First-principles data

| Compound | Symmetry | Case | Method | Remark | Result |
|---|---|---|---|---|---|
| Al3P2As | P3m1 | (11-20) surface, 9.8 Å film | PBE+D3(BJ) | - | IP 5.55 eV |
| In₆TeSSe₄ | Cm, #8 | atomically thin sheet, 1-layer-thick film | PBE+D3(BJ) | doubtful | EA 4.11 eV |